HF2⁻ attack on a Ti(OH)2F-OTi(OH)3 cluster representing TiO2 with Ti–O bond rupture in aqueous medium, alternative path (not the lowest found) with the incoming ligand adding to the metal first, 3 extra explicit waters, 1 M etchant | PBE0-D3(BJ)/SMD//B3LYP-D4 (remark: this method missed its lab check; the metal has fewer neighbors than in many solids, so may react far more easily than its film; the metal may hold too few waters; ωB97M-V's barriers on metals are below measured ones; forms with a further bridge, which can be much lower, were left out) | Gibbs energy barrier at 25 °C (largest rise from the reactants or any minimum reached first): 54.3 kJ/mol
TiSi (Pnma), Os migration by the vacancy mechanism, on Ti's site, paired with a vacancy of Ti, axes b < c < a | r²SCAN | Bader charge of Os (in the lowest state): -0.97 e | magnetic moment of Os (in the lowest state): 0 μB | relaxation volume (in the lowest state): -7.1 Å³ | shortest Os-Si distance (in the lowest state): 2.47 Å
reaction Ir(CH2CHCHCH2)(Cp)* → Ir(cyclo[CCHCHCHCH])(CH2CHCHCH2)* + H* on Ir(211) precovered with 7.7 NH per nm², 1.82 nm² of surface per periodic cell | harmonic transition-state theory on r2SCAN+rVV10//rev-vdW-DF2 (remark: the same calculation in rev-vdW-DF2 missed its lab check on clean surfaces' barriers; any barrier to entering the layer is left out; may be too fast, as any rise to the separated fragments isn't counted) | log10 of the reaction probability per collision from the gas (300 °C, if the layer doesn't block it): 0.0
magnesium monoxide, Mg-site Ti adjacent to a Mg monovacancy, charge +1, spin 1/2, about Cs symmetry, nucleus: Ti with 6 O at 1.87 to 2.11 Å, part of the defect, 4.57 Å from the atom with the most spin | DD-PBE0 on HSE06 geometries (remark: not checked against measurements; HSE06, which gave the structure, may spread the hole too far) | quadrupole coupling eQVzz/h of ⁴⁷Ti: -15.4 MHz
non-crystalline InGaZnO4 carrying 6.9 OH per nm² of surface, C atom (in C8H18N2W; bonded to N and 3 C; one of 2 alike) of the adsorbed product of the step O-H* + O-W(NtBu)2(NMe2)* → (O)2W(NtBu)2* + HNMe2 (earlier: W(NtBu)2(NMe2)2 binds at O-H and loses NMe2 as HNMe2), surface coverage 0.86 nm⁻² | r2SCAN ΔSCF on r2SCAN+rVV10 geometries (remark: not checked against measurements; one small patch, and a learned potential made the glass; the surface is metastable, as it has a lower form; the product may have lower forms) | core-level C 1s binding-energy shift (relative to C bonded to N and 3 C in gaseous W(NtBu)2(NMe2)2): -0.17 eV | initial-state part of the C 1s shift (relative to C bonded to N and 3 C in gaseous W(NtBu)2(NMe2)2): 0.56 eV | final-state (screening) part of the C 1s shift (relative to C bonded to N and 3 C in gaseous W(NtBu)2(NMe2)2): -0.73 eV
oxygen interstitial defect in a-In-Zn-O, In/Zn = 2/1, averaged over sites | DD-PBE0 (remark: a learned potential made the glass; not checked against measurements; it may sooner change its charge at most sites; a lower hop is often missed) | lowest single-hop barrier (charge -2, the spare oxide ion moves on): 0.96 eV | lowest single-hop barrier (charge 0, the O-O bond passes to another pair of O): 1.45 eV
elementary step RuF5* → RuF4* + F* on RuSi(110) (CsCl structure, Ru/Si termination) precovered with 10.3 H nm⁻², 0.97 nm² of surface per periodic cell | harmonic transition-state theory on RPBE//rev-vdW-DF2 (remark: the layer rearranges into a higher form than its reference, and a lower one may exist; it may split as it lands; the barrier may be far too high, as the path may not begin at the reactant's lowest pose; the barrier may be far too high, as the top wasn't joined to the reactant; no saddle, as the path falls straight to the products; may be too fast, as any rise to the separated fragments isn't counted) | log10 of the forward rate constant in s⁻¹ (200 °C): 4.1 | log10 of the forward rate constant in s⁻¹ (300 °C): 5.4 | log10 of the forward rate constant in s⁻¹ (400 °C): 6.3
amorphous oxide with a metal composition of In:Ga:Zn = 10:1:1, O atom (bonded to 2 In and 1 Ga; 3.11 Å from the defect) at an O vacancy holding one H (charge +1; as H on metal; the missing O was bonded to 3 In and 1 Ga; nearest metals Ga at 1.8 Å, In at 2.2 Å, In at 2.5 Å, In at 2.8 Å and In at 3.6 Å) | r²SCAN (remark: not checked against measurements; a learned potential made the glass; the structure isn't a minimum in HSE06; without the cell's charged background, about 0.2 eV higher per unit of positive charge; with the core hole its sign may differ) | initial-state O 1s binding-energy shift (relative to its element's mean in the defect-free film): -0.20 eV | initial-state O 1s binding-energy shift (relative to the same atom without the defect): -0.02 eV